First-principles data

| Crystal | Symmetry | System | Theory | Remark | Result | lab value |
|---|---|---|---|---|---|---|
| Ga2Te3 | R-3m, no. 166 | - | DFT (LDA) | - | mean density of states in a window of roughly ±0.2 eV centred on E_F 0.357 states/eV per atom | - |
| CaGeMg5O2Sn | Amm2, no. 38 | - | DFT (LDA) | - | mean density of states in a window of roughly ±0.2 eV centred on E_F 0.114 states/eV per atom | - |
| Ge2NiPd | P21/m, no. 11 | - | r²SCAN+rVV10 | - | mean density of states in a window of roughly ±0.2 eV centred on E_F 0.329 states/eV per atom | - |
| Br2CuO2Sr2 | I4/mmm, no. 139 | -1.2% biaxial strain parallel to (100) | PBE+D4 | - | mean density of states in a window of roughly ±0.2 eV centred on E_F 0.134 states/eV per atom; strain energy per atom 1.429 meV/atom; ⟨σ_∥⟩ (tension positive) -1.020 GPa | - |
| P2PtZr | P4/nmm, no. 129 | - | DFT-PBEsol | - | mean density of states in a window of roughly ±0.2 eV centred on E_F 0.469 states/eV per atom | - |
| Al2Pt | I4/mmm, no. 139 | -1% biaxial strain parallel to (001) | PW91 | - | mean density of states in a window of roughly ±0.2 eV centred on E_F 0.233 states/eV per atom; ⟨v_F⟩ 9.901 10⁵ m/s; strain energy per atom 2.813 meV/atom; ⟨σ_∥⟩ (tension positive) -3.004 GPa | - |
| Hf2S5SeTa | Cm, no. 8 | under biaxial strain of +3% in the (001) plane, other dimensions fixed | PBE+D3(BJ) | - | mean density of states in a window of roughly ±0.2 eV centred on E_F 0.327 states/eV per atom; strain energy per atom 12.09 meV/atom; ⟨σ_∥⟩ (tension positive) 2.928 GPa | - |
| Mn2Te3 | R-3c, no. 167 | -1.6% biaxial strain parallel to (0001) | DFT (LDA) | - | mean density of states in a window of roughly ±0.2 eV centred on E_F 0.811 states/eV per atom; largest local magnetic moment (spin contribution) 2.286 μB | - |
| GaMn3N | Pm-3m, no. 221 | - | DFT-PBE | - | mean density of states in a window of roughly ±0.2 eV centred on E_F 0.723 states/eV per atom; electron spin polarization in an energy window around E_F -31.45 %; largest local magnetic moment (spin contribution) 0.944 μB | ordered moment = 2.34 μB (cubic, for Mn, 4.2 K) |
| SSeSn | P63mc, no. 186 | - | DFT-PBEsol | - | mean density of states in a window of roughly ±0.2 eV centred on E_F 0.389 states/eV per atom | - |
| AgAu2Sn | P-6m2, no. 187 | +1% biaxial strain parallel to (0001) | LAK | - | mean density of states in a window of roughly ±0.2 eV centred on E_F 0.476 states/eV per atom | - |
| TiTaS2Te2 | - | sheet, +2% biaxial strain in its plane | DFT-PBE | - | mean density of states in a window of roughly ±0.2 eV centred on E_F 0.595 states/eV per atom | - |
| Fe2Si2Zr | I4/mmm, no. 139 | under biaxial strain of +2.4% in the (001) plane, other dimensions fixed | DFT (LDA) | - | mean density of states in a window of roughly ±0.2 eV centred on E_F 0.720 states/eV per atom | - |
| SSe2Te3Zr3 | - | atomically thin sheet | DFT (LDA) | doubtful | mean density of states in a window of roughly ±0.2 eV centred on E_F 0.257 states/eV per atom | - |
| rutile VO2 | P42/mnm | - | DFT (r2SCAN) | - | mean density of states in a window of roughly ±0.2 eV centred on E_F 0.451 states/eV per atom; electron spin polarization in an energy window around E_F 100 %; Hill shear modulus 122.8 GPa; VRH Young's modulus 315.5 GPa; largest local magnetic moment (spin contribution) 0.888 μB; ΔE (vs. I4/mmm phase) -100.4 meV/atom | - |
| Ta2GeTe | Imm2 | +1.5% biaxial strain in the (010) plane | TPSS | - | mean density of states in a window of roughly ±0.2 eV centred on E_F 0.246 states/eV per atom; ⟨v_F⟩ 3.883 10⁵ m/s | - |